Calculated properties

We ran RPBE on H in the asymmetric 52.2° Σ75 (3 -4 0)/(2 -11 10) boundary of a bcc Mo bicrystal (lowest arrangement found, 2.69 solute atoms per nm²) (remark: not checked against measurements) and found that its mean E_seg per solute from the lowest-energy site in bulk Mo, negative if bound is -0.83 eV.